DFT results

Crystal & Symmetry & System & Method & Result \\
\hline
CdHgPCl & Pmm2 & +2.4% biaxial strain in the (010) plane & PBE & ΔE vs. the undeformed cell 4.609 meV per atom; ⟨σ$_∥$⟩ (tension positive) 1.127 GPa \\
Ag$_7$In$_3$ & No. 156 & -1.5% biaxial strain in the (0001) plane & LDA & density of states within about 0.2 eV of the Fermi energy 0.305 states/eV per atom; ⟨σ$_∥$⟩ (tension positive) -2.985 GPa \\